{"formula": "orthorhombic InSbSe3", "sg": "#36", "case": "-1.5% [100] uniaxial strain", "xc": "r2SCAN+D3(BJ)", "lowest optical phonon at the zone centre (negative if imaginary) [cm⁻¹]": 30.05}
{"formula": "Ta3NbPt", "sg": "Cm", "xc": "DFT (PBEsol)", "longitudinal speed of sound in a polycrystal [km/s]": 4.533, "transverse speed of sound in a polycrystal [km/s]": 2.237, "elastic Debye temperature [K]": 290.6}
{"formula": "monoclinic Te3SeO8", "sg": "#6", "xc": "SCAN+rVV10", "remark": "doubtful", "mean electron mass [m_e]": 0.89}
{"formula": "monoclinic BaSrCaWO6", "sg": "#8", "xc": "HISS+SOC", "computed band gap [eV]": 5.33}